Simulation summary

LiNb3O8 in C2/c by LDA => electron effective mass 1.42 electron masses
Cs2K2BeSb2 in R-3m by PBEsol => electron effective mass 0.26 electron masses
ordered AgGa0.5Al0.5S2 in #82 by PBEsol => electron effective mass 0.18 electron masses
Lu2Si2Se7 in #12 by r²SCAN => electron effective mass 0.31 electron masses
RbKCaH4 in #107 by r²SCAN => electron effective mass 0.81 electron masses
Al4PAs3 in P-4m2 by PBEsol => electron effective mass 0.30 electron masses
SnPb3SSe3 in #160 by HSE06 (remark: doubtful) => electron effective mass 0.12 electron masses
ordered Rb0.5K0.5MgSb in #99 by PBEsol => electron effective mass 0.28 electron masses
Ag2TlInI4 in #10 by r²SCAN (remark: doubtful) => electron effective mass 0.30 electron masses
Na2LiO3 in #8 by PBEsol => electron effective mass 0.68 electron masses
Sc2Hf2O7 in Fd-3m by r²SCAN => electron effective mass 0.69 electron masses
ordered ZnS0.2Se0.8 in #82 by r²SCAN => electron effective mass 0.14 electron masses
MgCdHgSe3 in Imm2 by PBEsol => electron effective mass 0.06 electron masses
AlGaV2O8 in C2/m by PBEsol+U (remark: doubtful) => electron effective mass 4.64 electron masses
Cs2SrPb2Se4 in #12 by r2SCAN+rVV10 => electron effective mass 0.37 electron masses
BaAg2SiS2Te2 in #5 by r²SCAN => electron effective mass 0.49 electron masses
AgMgInS3 in Cm by HISS+SOC => electron effective mass 0.23 electron masses
ordered NaAl0.5Ga0.5S2 in #82 by LDA => electron effective mass 0.28 electron masses
BaAg2SnS2Te2 in C2 by r²SCAN => electron effective mass 0.51 electron masses
BaP2B2O7 in R-3m by r²SCAN => electron effective mass 1.09 electron masses
AlVO4 in #63 by TASK (remark: doubtful) => electron effective mass 2.57 electron masses
InGaAl4P6 in #156 by r²SCAN => electron effective mass 0.39 electron masses
MgCdZn5O7 in R3m by r²SCAN => electron effective mass 0.21 electron masses
B4PAs2Sb in #25 by r²SCAN => electron effective mass 0.31 electron masses